Simulation summary

1. rutile TiO2/SnO2 (110) superlattice, 2 and 2 cation planes in turn, stress-free, space group P-1, the ideal rutile cell's axes a ≤ b: DFT (LDA) (remark: the same calculation in PBEsol on the r2SCAN+rVV10 structure missed its lab check) optical dielectric constant ε_opt (E ∥ a) 5.22, high-frequency dielectric constant along b 5.15, optical dielectric constant along the c axis 6.22
2. CaTiO3 in its perovskite form, (001) film clamped to the lattice of SrMoO3, space group Pmn21, pseudocubic axes a ≤ b: PBEsol on r2SCAN+rVV10 geometries (remark: this method missed its lab check) optical dielectric constant ε_opt (E ∥ a) 5.33, high-frequency dielectric constant along b 5.33, optical dielectric constant along the c axis 5.82
3. anatase TiO2 with 1 Si for Ti in 8 formula units, (101) film at -2% biaxial strain, space group Cm, the ideal anatase cell's axes: DFT-PBEsol (remark: the same calculation in PBEsol on the r2SCAN+rVV10 structure missed its lab check) optical dielectric constant ε_opt (E ∥ a) 6.24, high-frequency dielectric constant along b 6.46, optical dielectric constant along the c axis 5.96
4. rutile-type TiO2 with 2 substitutional Al on the Ti sublattice and 1 vacancy on the O sublattice per 8-formula-unit cell, lowest arrangement found, (110) film clamped to the lattice of SnO2, space group P1, the ideal rutile cell's axes a ≤ b: DFT-PBEsol (remark: the same calculation in PBEsol on the r2SCAN+rVV10 structure missed its lab check) optical dielectric constant ε_opt (E ∥ a) 5.11, high-frequency dielectric constant along b 5.37, optical dielectric constant along the c axis 5.78
5. anatase TiO2 with 1 Hf for Ti in 8 formula units, stress-free, space group P-42m, the ideal anatase cell's axes a ≤ b: DFT-PBEsol (remark: the same calculation in PBEsol on the r2SCAN+rVV10 structure missed its lab check) optical dielectric constant ε_opt (E ∥ a) 6.49, high-frequency dielectric constant along b 6.49, optical dielectric constant along the c axis 5.90
6. hafnium-alloyed rutile TiO2 containing 1 Hf in place of Ti per 8 formula units, (101) film clamped to the lattice of RuO2, space group P-1, the ideal rutile cell's axes: DFT-PBEsol (remark: the same calculation in PBEsol on the r2SCAN+rVV10 structure missed its lab check; for one orientation of the dopants) optical dielectric constant ε_opt (E ∥ a) 7.05, high-frequency dielectric constant along b 6.80, optical dielectric constant along the c axis 8.07
7. rutile TiO2 with 2 Al for Ti and 1 O vacancy in 16 formula units, lowest arrangement found, (110) film at -2% biaxial strain, space group Fmm2, the ideal rutile cell's axes a ≤ b: DFT-PBEsol (remark: the same calculation in PBEsol on the r2SCAN+rVV10 structure missed its lab check; the rutile cell can't hold a distortion that may lower it; for one orientation of the dopants) optical dielectric constant ε_opt (E ∥ a) 5.93, high-frequency dielectric constant along b 5.93, optical dielectric constant along the c axis 7.35
8. BaSnO3 in its perovskite form, (001) film at -1% biaxial strain, space group I4/mcm, pseudocubic axes a ≤ b: DFT-PBEsol (remark: the same calculation in PBEsol on the r2SCAN+rVV10 structure missed its lab check; functionals give different space groups) optical dielectric constant ε_opt (E ∥ a) 4.91, high-frequency dielectric constant along b 4.91, optical dielectric constant along the c axis 4.95
9. anatase TiO2:Sc (4 Sc replacing Ti, 2 O vacancies, 8-formula-unit cell), lowest arrangement found, stress-free, space group C2/m, the ideal anatase cell's axes a ≤ b: DFT (LDA) (remark: the same calculation in PBEsol on the r2SCAN+rVV10 structure missed its lab check; the anatase cell is partly reconstructed) optical dielectric constant ε_opt (E ∥ a) 4.55, high-frequency dielectric constant along b 4.70, optical dielectric constant along the c axis 4.85
10. perovskite BaZrO3 with 2 Ca for Ba in 8 formula units, one quasi-random cell, stress-free, space group Pmm2, pseudocubic axes a ≤ b ≤ c: PBEsol on r2SCAN+rVV10 geometries (remark: this method missed its lab check) optical dielectric constant ε_opt (E ∥ a) 4.88, high-frequency dielectric constant along b 4.87, optical dielectric constant along the c axis 4.92
11. rutile TiO2/ZrO2 (110) superlattice, 2 and 2 cation planes in turn, stress-free, space group P-1, the ideal rutile cell's axes a ≤ b: DFT-PBEsol (remark: the same calculation in PBEsol on the r2SCAN+rVV10 structure missed its lab check) optical dielectric constant ε_opt (E ∥ a) 5.51, high-frequency dielectric constant along b 5.48, optical dielectric constant along the c axis 6.42
12. rutile-type TiO2, (111) film clamped to the lattice of IrO2, space group C2/m, the ideal rutile cell's axes a ≤ b: PBEsol on r2SCAN+rVV10 geometries (remark: this method missed its lab check; its symmetry isn't settled) optical dielectric constant ε_opt (E ∥ a) 7.21, high-frequency dielectric constant along b 7.21, optical dielectric constant along the c axis 8.54
13. Ruddlesden-Popper Sr5Ti4O13, (001) film at -3% biaxial strain, space group Ccce, the ideal Ruddlesden-Popper cell's axes a ≤ b: DFT (LDA) (remark: the same calculation in PBEsol on the r2SCAN+rVV10 structure missed its lab check) optical dielectric constant ε_opt (E ∥ a) 5.96, high-frequency dielectric constant along b 5.96, optical dielectric constant along the c axis 5.60
14. TiO2 in the rutile structure with Ti partially replaced by Al and Sb (4 and 4, respectively, in 8 formula units), lowest arrangement found, stress-free, space group P-421m, the ideal rutile cell's axes a ≤ b: DFT (LDA) (remark: the same calculation in PBEsol on the r2SCAN+rVV10 structure missed its lab check) optical dielectric constant ε_opt (E ∥ a) 3.98, high-frequency dielectric constant along b 3.98, optical dielectric constant along the c axis 4.24
15. rutile-type TiO2, (101) film strained 50% of the way to the lattice of MoO2, space group P1, the ideal rutile cell's axes: DFT-PBEsol (remark: the same calculation in PBEsol on the r2SCAN+rVV10 structure missed its lab check) optical dielectric constant ε_opt (E ∥ a) 6.75, high-frequency dielectric constant along b 6.91, optical dielectric constant along the c axis 8.61
16. Ca- and O-deficient CaTiO3 perovskite (1 V_Ca and 1 V_O in 8 formula units), lowest arrangement found, stress-free, space group P1, pseudocubic axes a ≤ b ≤ c: DFT-PBEsol (remark: the same calculation in PBEsol on the r2SCAN+rVV10 structure missed its lab check; functionals give different space groups) optical dielectric constant ε_opt (E ∥ a) 5.80, high-frequency dielectric constant along b 5.75, optical dielectric constant along the c axis 5.58